When the reaction Co(acac)2(g) + 16 N2O(g) → Co(s) + 10 CO2(g) + 7 H2(g) + 16 N2(g) (acac: acetylacetonate) is calculated with optB88-vdW//rev-vdW-DF2 (remark: this method missed its lab check, putting depositions too far uphill), the reaction energy (electronic) is -36.20 eV, the ΔG at 200 °C with each gas at 1 bar is -48.75 eV, the ΔG at 300 °C with each gas at 1 bar is -50.93 eV and the ΔG at 400 °C with each gas at 1 bar is -53.16 eV.
We ran RPBE//rev-vdW-DF2 on the reaction Co(iPr-amd)2(g) + Si2H6(g) → CoSi2(s) + 2 CH3CH(CH3)NCCH2(g) + 2 CH3CN(g) + C2H4(g) + 6 H2(g) (iPr-amd: N,N'-diisopropylacetamidinate) (remark: this method missed its lab check, putting depositions too far uphill) and found that its reaction energy (electronic) is 3.15 eV, its ΔG at 200 °C with each gas at 1 bar is -4.20 eV, its ΔG at 300 °C with each gas at 1 bar is -5.49 eV and its ΔG at 400 °C with each gas at 1 bar is -6.78 eV.
When the reaction Ir(C2H4)2(acac)(g) → Ir(s) + C2H4(g) + 5/2 C2H2(g) + 2 CO(g) + 3 H2(g) (acac: acetylacetonate) is calculated with r2SCAN+rVV10//rev-vdW-DF2 (remark: this method missed its lab check, putting depositions too far uphill), the reaction energy (electronic) is 9.40 eV, the ΔG at 200 °C with each gas at 1 bar is 3.10 eV, the ΔG at 300 °C with each gas at 1 bar is 2.01 eV and the ΔG at 400 °C with each gas at 1 bar is 0.90 eV.
When the reaction Ni(CH2CHCH2)Cp(g) + 2 chd(g) → Ni(s) + 10/3 C6H6(g) + 3 H2(g) (chd: 1,3-cyclohexadiene) is calculated with r2SCAN+rVV10//rev-vdW-DF2 (remark: this method missed its lab check, putting depositions too far uphill), the reaction energy (electronic) is -1.47 eV, the ΔG at 200 °C with each gas at 1 bar is -3.75 eV, the ΔG at 300 °C with each gas at 1 bar is -4.11 eV and the ΔG at 400 °C with each gas at 1 bar is -4.47 eV.